First-principles data

With the RPA on parting layers (on PBEsol's orbitals, with r²SCAN+D4's spacing and relaxation), we obtain for AsSe2 in C2/m an exfoliation energy in the random phase approximation of 19.7 meV/Å^2.